{"compound": "Ag2TeCl6", "space_group": "R-3", "system": "R-3-type order, 33% pairs of dissimilar atoms", "method": "r2SCAN+D3(BJ)", "remark": "doubtful: a label or description may not fit the structure that was computed", "energy relative to the R-3 ordering with 67% unlike pairs [meV/atom]": 8.626}